We ran r2SCAN+rVV10 with HSE06 band edges on the $\mathrm{H_{i}}$ defect in monoclinic HgCd$_{2}$S$_{3}$ (No. 9) and found that its (+/0) charge transition level above the VBM is 1.51 eV and its (+/0) charge transition level below the CBM is 0.01 eV.
We ran HSE06 on Mg on Si's site next to interstitial F in 4H-SiC (P63mc) (remark: shallow levels aren't counted) and found that its highest stable charge state q$_{max}$ is 1 e and its most negative stable charge state is -3 e.
When a (010)-oriented surface of triclinic InV$_{2}$O$_{6}$ (No. 2) (outermost layer O, subsurface V, from the bulk band edges) is calculated with r2SCAN+U, the ionisation energy is 5.56 eV.
We ran r²SCAN on a (101)-oriented surface of tetragonal Mn$_{3}$Co$_{4}$Al (No. 139) (outermost layer a half layer of Al, subsurface Co) and found that its work function φ is 4.39 eV.
We ran r2SCAN+rVV10 with HSE06 band edges on Cu on La's site in La3CuSiSe7 (P63) (remark: further charges may be stable) and found that its number of unpaired electrons in the 0 charge state is 0.00, its number of unpaired electrons in the -1 charge state is 1 and its number of unpaired electrons in the -2 charge state is 0.00.
We ran HSE06 on a random alloy of Ga0.255Al0.745As (F-43m) and found that its computed fundamental gap including spin–orbit effects is 1.98 eV, its computed smallest valence-to-conduction band separation at the same k-point is 2.39 eV and its computed band-gap bowing is 0.06 eV.
When the $\mathrm{O_{Se}}$ defect in orthorhombic Mg$_{2}$OSe (No. 59) (under the most favorable growth conditions for the defect) is calculated with r2SCAN with HSE06 band edges, the formation energy ΔE$_{f}$ with the Fermi level at the center of the bandgap is 1.98 eV.
When the $\mathrm{Va_{S}}$ defect in wurtzite cadmium sulphide is calculated with DD-RSH-CAM (remark: further charges may be stable), the (2+/0) charge transition level above the VBM is 1.65 eV and the (2+/0) charge transition level below the CBM is 1.17 eV.
We ran HSE06 on the ($\mathrm{P_{S}}$ + $\mathrm{Va_{Mo}}$) complex in 2H-molybdenum disulphide (No. 194) (remark: P_S–v_Mo(0) can rearrange into a lower defect; P_S–v_Mo can rearrange into a lower defect) and found that its binding energy E$_{b}$ for $\mathrm{P_{S}}^{-}$ + $\mathrm{Va_{Mo}}^{0}$ + h⁺ → ($\mathrm{P_{S}}$-$\mathrm{Va_{Mo}}$)$^{0}$ (positive if bound) is 1.73 eV.
We ran r2SCAN+U on the (10-10) surface of MnSnVF6 (P-31c) (ending in Mn (out of MnV) over half a plane of F, half a plane of F, V (out of MnV) and Sn2F4, from the bulk band edges) and found that its conduction band minimum below the vacuum level is 2.45 eV.
We ran HSE06 on the $\mathrm{Nd_{Ca}}$ defect in orthorhombic Ca$_{2}$PdO$_{4}$ (No. 55) (remark: further charges may be stable; 4f levels left out) and found that its (+/0) charge transition level above the VBM is 1.68 eV and its (+/0) charge transition level below the CBM is 0.76 eV.
We ran r²SCAN on a (21$\bar{3}$0)-oriented surface of hexagonal vanadium monosulfide (No. 194) (outermost layer S, subsurface 2 V, S and S) and found that its surface energy γ is 1.41 J/m2.
We ran r2SCAN with HSE06 band edges on P on Si's site in Na2CaZrSi2O7F2 (P21/c) (site 4e at 0.1 0.12 0.67) (remark: further charges may be stable) and found that its (+/-) charge transition level above the VBM is 5.08 eV and its (+/-) charge transition level below the CBM is 1.65 eV.
We ran HSE06 on the $\mathrm{F_{Te}}$ defect in monoclinic ordered GeTe$_{0.5}$Se$_{0.5}$ (No. 6) and found that its (+/0) charge transition level above the VBM is 0.20 eV and its (+/0) charge transition level below the CBM is 0.00 eV.
We ran HSE06 on a (011)-oriented surface of monoclinic InSbS$_{4}$ (No. 10) (outermost layer a half layer of Sb, subsurface 2 S, from the bulk band edges) and found that its ionisation energy is 6.23 eV.
When the $\mathrm{O_{i}}$ defect in orthorhombic calcium orthogermanate (No. 62) is calculated with HSE06, the (2+/+) charge transition level above the VBM is 0.20 eV, the (2+/+) charge transition level below the CBM is 5.30 eV, the (+/0) charge transition level above the VBM is 1.24 eV, the (+/0) charge transition level below the CBM is 4.25 eV, the (0/-) charge transition level above the VBM is 3.19 eV and the (0/-) charge transition level below the CBM is 2.30 eV.
We ran r²SCAN on a (001)-oriented surface of monoclinic Sc$_{2}$WMn$_{3}$ (No. 12) (outermost layer a half layer of Mn, subsurface Sc) and found that its surface energy γ is 1.93 J/m2.
We ran r2SCAN+U on a (100)-oriented surface of cubic Ba$_{2}$MnTeO$_{6}$ (No. 225) (outermost layer a half layer of Ba, subsurface O, from the bulk band edges) and found that its conduction band minimum below the vacuum level is 1.50 eV.
When a random substitutional alloy of ZnAl$_{1.5}$V$_{0.5}$O$_{4}$ (No. 141) is calculated with r2SCAN+U, the average magnitude of the local V spin moment (atomic spheres) is 1.53 μB.
We ran r2SCAN+U on the (001) surface of RbNa7Co2O6 (C2/m) (ending in half a plane of Rb over NaO, from the bulk band edges) and found that its conduction band minimum below the vacuum level is 0.48 eV.
We ran r2SCAN with HSE06 band edges on Mn on Dy's site in Dy2OS2 (Pnma) (site 4c at 0.16 0.25 0.76) and found that its N$_{unpaired}$ (excluding 4f, q = +1) is 3, its N$_{unpaired}$ (excluding 4f, q = 0) is 4 and its N$_{unpaired}$ (excluding 4f, q = -1) is 5.
When a (100)-oriented surface of tetragonal ThCo$_{2}$Sn$_{2}$ (No. 129) (outermost layer ThCo$_{2}$Sn$_{2}$, subsurface ThCo$_{2}$Sn$_{2}$) is calculated with r²SCAN, the work function φ is 4.14 eV.
When monoclinic C$_{2}$HAgN$_{4}$O$_{2}$ (No. 14) is calculated with r2SCAN+rVV10, the layer-to-layer distance in the crystal is 3.34 Å and the shortest interatomic distance between layers is 2.24 Å.
We ran r2SCAN+rVV10 on a (100)-oriented surface of orthorhombic germanium diselenide (No. 43) (outermost layer a half layer of Ge, subsurface Se, from the bulk band edges) and found that its conduction band minimum below the vacuum level is 4.33 eV.